Computed values

compound  space group  system  method  remark  result
LaBiGa2O6  Imm2  -  RS-DDH+SOC  -  calculated band gap 3.94 eV
orthorhombic GaAlBAs$_{3}$  Imm2, no. 44  -  PBEsol+D3(BJ)-ATM  doubtful  static dielectric constant 13.4
trigonal ordered MgPbS$_{0.5}$Se$_{1.5}$  P3m1, no. 156  -  hybrid DFT (HSE06)  -  volume 31.5 Å³ per atom
triclinic ordered LiAl$_{0.5}$In$_{0.5}$Se$_{0.5}$S$_{1.5}$  P1, no. 1  -  DFT (r2SCAN)  doubtful  hole mass (harmonic mean over directions) 0.774 m_e
tetragonal HgSn$_{4}$SeTe$_{4}$  I4mm, no. 107  -  DFT (r2SCAN)  -  formation energy -0.24 eV per atom
tetragonal Cs$_{2}$TeI$_{4}$Cl$_{2}$  I4/mmm, no. 139  -  DFT (r2SCAN)  -  formation energy -1.23 eV per atom
triclinic MgPbSeS  P1, no. 1  -  DFT-PBEsol  doubtful: it relaxed to a cell whose proportions differ from the given one's by over 8%  formation energy -0.88 eV per atom
tetragonal Ru$_{3}$PtCu$_{2}$Al$_{6}$  I4mm, no. 107  -  DFT (r2SCAN)  -  volume 13.3 Å³ per atom
tetragonal Pb$_{3}$Si$_{5}$  I$\bar{4}$2m, no. 121  lattice fixed to that of Sn$_{3}$Si$_{5}$  GW (G₀W₀@r2SCAN)  -  calculated smallest direct gap 0.665 eV
trigonal Sn$_{3}$Te$_{2}$Se  P$\bar{3}$m1, no. 164  -  hybrid DFT (HSE06)  -  formation energy -0.31 eV per atom
triclinic AlBr$_{2}$I  P$\bar{1}$, no. 2  under 2 GPa pressure  PET-OMat-S+D3(BJ) (machine-learned potential)  -  volume 30.4 Å³ per atom
tetragonal Sc$_{2}$ZrPd$_{3}$  P4/mmm, no. 123  -  HSEsol  -  calculated band gap 0.00 eV
Fr2MnI4Cl2  I4/mmm  -  LAK  -  largest spin moment on one atom 3.597 μB
monoclinic CsRb$_{2}$AuC$_{4}$N$_{4}$  Cc, no. 9  -  HISS+SOC  doubtful: the cell isn't fully relaxed  volume 23.7 Å³ per atom
RbNaCdF6  P312  -  r2SCAN+SOC  doubtful: a missing or small moment may come from starting with too little spin, or none  density of states within about 0.2 eV of the Fermi level 1.218 states/eV per atom
tetragonal Pt$_{2}$InSn  P4/mmm, no. 123  -  BEEF-vdW  -  density of states within about 0.2 eV of the Fermi level 0.373 states/eV per atom; mean Fermi velocity 7.782 10⁵ m/s